Computed values

4H-silicon carbide, Ir_i, 4H polytype, charge +2, spin 1/2, about Cs symmetry, nucleus: Si with 4 C at 1.85 to 1.94 Å, 2.68 Å from the atom with the most spin by HSE06 (remark: this charge is never the stable one; sensitive to the k-mesh; the isotropic part lacks core polarization) → smallest-magnitude principal value of the ²⁹Si hyperfine tensor -23.6 MHz, ²⁹Si hyperfine parameter A2 (principal values ordered by magnitude) -23.9 MHz, silicon-29 hyperfine interaction along the principal axis of strongest coupling -28.0 MHz
wurtzite AlN with Hf on 2.08% of the cation sites and C on 2.08% of the anion sites, stress-free, one quasi-random Al47HfCN47 cell, lowest unconstrained path found for polarization reversal in 48 formula units by r2SCAN (remark: not checked against measurements) → polarization reversal barrier 82.4 meV per formula unit
uncovered (110) surface of SnO2 with the rutile structure, ordered monolayer of the carboxylic acid C8H8O2 (R-COOH → RCOO* + H*, R = benzyl, H* on a surface anion) by BEEF-vdW on rev-vdW-DF2 geometries (remark: this kind of calculation missed its lab check; sensitive to the slab's thickness; at one density or more, not every molecule is bonded to the surface; at one density or more, protons moved, so the layer isn't quite the equation's product) → molecular areal density of lowest energy per molecule (candidates 2.33, 3.11 and 4.66) 2.33 molecules/nm²
C-type scandium oxide, (Mg_Sc–Mg_Sc) defect complex, most favourable atomic arrangement for each defect charge by r2SCAN (remark: not checked against measurements) → relaxation volume in charge state 0 -2.3 Å3, minimum dE_f/dε over defect orientations for biaxial tensile strain in the (001) plane, charge state 0 -27 meV/%, largest (most positive or least negative) strain derivative of the formation energy among defect orientations, (001) biaxial tension, q = 0 130 meV/%, strain derivative of the defect formation energy for uniaxial stress along [110] (tensile strain positive), charge state 0, minimum over defect orientations -17 meV/%, dE_f/dε for uniaxial stress ∥ [110] (ε > 0 in tension, q = 0, max. over orientations) 100 meV/%
intermediate of the gas-phase ligand exchange Rh(EtCp)(chd) + AlH3 → RhH(chd) + AlH2(EtCp), singlet, with both the old and the new bonds; chd: 1,3-cyclohexadiene by ωB97X-D3(BJ) → Rh-C bond length (bond that breaks during the reaction) 2.51 angstrom, rhodium-carbon bond order from Mayer analysis for the bond that the reaction breaks 0.46, Al-H bond length (bond that breaks during the reaction) 1.78 angstrom, aluminum-hydrogen bond order from Mayer analysis for the bond that the reaction breaks 0.52, Rh–H distance (bond formed in the reaction) 1.72 angstrom, bond order (Mayer) of the Rh–H bond formed on going from reactants to products 0.42
WO2Cl2* + AlH2* → AlH2Cl* + WO2Cl* on W(110) by harmonic transition-state theory on rev-vdW-DF2 (remark: this method missed its lab check on barriers; an earlier saddle may be higher) → common logarithm of the rate constant of the back reaction in s⁻¹ per site, at 300 °C and unit coverages 4.7
As adatom on a freestanding 2H-MoS2 monolayer by HSE06 (remark: the same atoms are lower as another defect; not checked against measurements) → energy of formation when neutral, from solid arsenic 2.66 eV
TiN(100) surface with one Ti atom 0.2 Å below it replaced by P, relaxed P position: off-site by rev-vdW-DF2 → P z-coordinate relative to the top atoms of the clean slab (positive towards vacuum) 1.01 angstrom, off-site displacement of P 1.62 angstrom, shortest P–N distance 1.76 angstrom, shortest P–Ti distance 2.38 angstrom, Bader effective charge of P 1.08 e, Δr_max (host atoms) 0.20 angstrom
alpha-Al2O3 in R-3c, Y on Al's site next to Zr on Al's site, in its lowest form at each charge by r2SCAN (remark: the supercell may bias an open shell's anisotropy; not checked against measurements) → slope of the defect formation energy versus biaxial strain in the (001) plane (tensile positive) for charge state 0 -814 meV/%, slope of defect formation energy vs. axial tensile strain, uniaxial stress in the [100] direction, q = 0 -287 meV/%
TiSi2 in P6222, C40 structure, in shear on (0001) along [01-10], other stresses relaxed by r2SCAN → d(Si–Si) (most elongated Si–Si bond, shear strain γ = 0%) 2.552 angstrom, d(Si–Si) (most elongated Si–Si bond, shear strain γ = 1.4%) 2.557 angstrom, d(Si–Si) (most elongated Si–Si bond, shear strain γ = 3.5%) 2.565 angstrom, d(Si–Si) (most elongated Si–Si bond, shear strain γ = 7%) 2.582 angstrom, d(Si–Si) (most elongated Si–Si bond, shear strain γ = 10.5%) 2.605 angstrom, d(Si–Si) (most elongated Si–Si bond, shear strain γ = 14%) 2.638 angstrom
Be/Zr co-doped rocksalt GaN with 16.7% Be and 16.7% Zr on the cation sites, fully relaxed Ga32Be8Zr8N48 supercell, one special quasi-random structure by PBEsol (remark: the same calculation in r2SCAN+rVV10 missed its lab check) → energy referenced to the wurtzite polymorph 519.8 meV per formula unit
aqueous [Fe(C2H3O2)(OH)(H2O)4] complex, octahedral, quintet, ligand bound by 1 carboxyl O; ligand, in any protonation state: acetate by ωB97M-V/SMD//B3LYP-D4 with no outer waters → WBI of the Fe–O bond to the ligand's carboxyl group 0.19, Wiberg bond index (WBI) between Fe and the hydroxo ligand 0.35, smallest Wiberg bond order among the Fe–OH2 bonds 0.11, max. WBI(Fe–OH2) 0.13